Mg₂CdO₃ (P-3m1) / AMSET (on r2SCAN's bands) / electron mobility in the photodiode: 174.2 cm²/(V s) / photodiode hole mobility μ_h: 10.4 cm²/(V s)
HgIn2S4 (Fd-3m) / Boltzmann equation in r2SCAN+rVV10 / relative coherence contribution to the lattice thermal conductivity at 300 K (BTE, r2SCAN): 16.34 % / highest-to-lowest directional ratio of lattice thermal conductivity κ_l at 300 K obtained by solving the BTE with r2SCAN force constants: 1.00 / lowest directional κ_L at 300 K (r2SCAN, phonon BTE): 1.70 W/(m K) / ⟨Γ/ω⟩ (phonon BTE, r2SCAN, 300 K): 3.68 % / average lattice thermal conductivity at 300 K from the Boltzmann transport equation with r2SCAN: 1.70 W/(m K)
SrZnOTe (P6₃mc) / r²SCAN / net magnetization: 0.00 μB per atom
GaNbO₄ (C2/m) / r²SCAN / bulk modulus B_0: 188 GPa
Zr₃SiO₈ (P-43m) / r²SCAN / lattice thermal conductivity κ_a at 300 K from r2SCAN BTE calculations: 7.40 W/(m K) / BTE-calculated b-direction phonon thermal conductivity κ_ph at 300 K in r2SCAN: 7.40 W/(m K) / lattice thermal conductivity κ_L in the c direction at 300 K from the phonon BTE with the r2SCAN functional: 7.40 W/(m K) / phonon mean free path at 50% cumulative lattice thermal conductivity at 300 K (BTE, r2SCAN): 28.8 nm / isotopically pure average lattice thermal conductivity at 300 K (r2SCAN, BTE): 7.47 W/(m K) / four-phonon (4ph) share of scattering among the phonons responsible for heat transport at 300 K from the Peierls–Boltzmann equation in r2SCAN: 6.1 %
MnIr₂ (I4/mmm), (001) surface / r2SCAN+rVV10 / γ_surf: 3.18 J/m2
Mn₃Al₂B₂ (P2/m) / r²SCAN / elastic shear modulus: 103 GPa / elastic modulus (E): 241 GPa
montroydite (HgO) (Pnma) / r2SCANh (remark: without LO-TO splitting) / top zone-centre optical mode: 613 cm-1
CaIn2P2 (P63/mmc), (10-10) surface / r2SCAN+rVV10 / vacuum work function: 3.48 eV
Sm₂ScTaO₇ (Imma) / HSE / volumetric mass density: 7.39 g/cm^3 / energy above the convex hull of competing phases: 11 meV per atom
ScCuIn₂ (Cmcm) / GGA-PBEsol / net magnetization: 0.00 μB per atom
V₂SnC MAX phase / GGA-PBEsol / bulk modulus B_0: 147 GPa
Cu₂Mg(PO₄)₂ (P1) / r2SCAN+U+rVV10 (remark: without scattering by spins) / κ_L along a at 300 K (BTE, r2SCAN+U): 7.71 W/(m K) / lattice thermal conductivity along the b axis at 300 K (BTE, r2SCAN+U): 6.12 W/(m K) / κ_ph ∥ c (300 K, BTE, r2SCAN with Hubbard U): 7.16 W/(m K) / average lattice thermal conductivity of the isotopically pure crystal at 300 K (BTE, r2SCAN+U): 6.73 W/(m K) / lattice thermal conductivity along the most conductive direction at 300 K (dispersion-corrected r2SCAN+U): 8.46 W/(m K)
Fe7InN2 (Fm-3m) / r²SCAN / volumetric mass density: 7.78 g/cm^3 / energy above the convex hull of competing phases: 80 meV per atom / atomisation energy per atom: 4.46 eV per atom / total DOS at the Fermi energy: 0.68 per eV per atom
AgCd₂AlS₄ (Pmn2₁), temperature: 600, bands: hse06, carriers: electrons, doping: 19 / AMSET without the carriers' screening of phonons (r2SCAN's bands fitted to HSE06's, with spin-orbit coupling) / n-type Seebeck coefficient S (10¹⁹ cm⁻³, 600 K, AMSET): -199 uV/K / peak n-type thermoelectric power factor S²σ at 600 K from AMSET: 3.3 μW/(cm K²) / AMSET power factor at 600 K and optimal electron doping along the most favourable axis: 3.5 μW/(cm K²) / n-type power factor anisotropy at 600 K (AMSET, best-axis peak over worst-axis value at the same doping): 1.1 / maximum n-type thermoelectric figure of merit at 600 K for an assumed κ_L: 0.17
Mg2Ge2AsP3 (C2), (11-1) surface / r²SCAN / γ_surf: 0.77 J/m2
Ti2VTe4 (C2/m) / r2SCAN+rVV10 / spectral width of the hyperbolic region: 0.00 eV / CIELAB chroma C*_ab: 2 / lightness index L*: 66 / CIE a*: -1 / b* component in CIE L*a*b* color space: -2 / planar-surface α_s: 60 %
BaScO₃ (Pm-3m) / r²SCAN / net magnetization: 0.20 μB per atom
ordered Mg₀.₇₅Hg₀.₂₅O (Pmn2₁) / HSE / formation enthalpy: -2.06 eV per atom
ZnAlON (Pmc2₁) / perturbation theory (r2SCAN) / high-frequency dielectric constant used as input to AMSET: 4.2
TmBO₃ (Ama2) / DD-r2SCANH (remark: 4f levels left out) / DD-r²SCANH E_g(min. direct) − E_g(fundamental): 0.77 eV
Sr₂AsCl (R-3m) / r2SCAN+rVV10 / formation enthalpy: -1.99 eV per atom
TbZnSbO (P4/nmm) / Boltzmann equation in r2SCAN / relative coherence contribution to the lattice thermal conductivity at 300 K (BTE, r2SCAN): 5.58 % / highest-to-lowest directional ratio of lattice thermal conductivity κ_l at 300 K obtained by solving the BTE with r2SCAN force constants: 2.14 / lowest directional κ_L at 300 K (r2SCAN, phonon BTE): 1.53 W/(m K) / ⟨Γ/ω⟩ (phonon BTE, r2SCAN, 300 K): 3.20 % / r2SCAN direction-averaged lattice thermal conductivity κ_L at 300 K: 2.7 W/(m K)
Fe₅Ga₃ (Cmmm) / Meep, on r2SCAN / wire-grid polarisation extinction ratio for 365 nm light: 24.6 dB / 365 nm transmittance as a wire-grid polarizer: 65 %
BaV4O9 (P2/c) / r2SCAN+U / net magnetization: 0.00 μB per atom
Cd₅OSe₄ (I-4m2) / HSE / computed E_g^dir: 1.24 eV
HgNiO₂ (R-3m) / r²SCAN / net magnetization: 0.00 μB per atom
Ca2(O2)Cl2 (C2/m) / evGW0 from r2SCAN / smallest direct gap from eigenvalue self-consistent GW0: 7.41 eV
Cs4NbO4 (I-4), (130) surface / r2SCAN+rVV10 / vacuum work function: 1.80 eV
VCrC (P2₁2₁2) / r²SCAN (remark: the magnetic order is undecided) / net magnetization: 0.00 μB per atom
LiZnBO₃ (Cc) / HSE / computed electronic band gap: 5.50 eV
ordered Mg₀.₂₅Zn₀.₇₅O (Pmn2₁), wavelength: 248 / HSE / n(248 nm, HSE06): 1.90 / birefringence at 248 nm from the HSE06 band structure: 0.026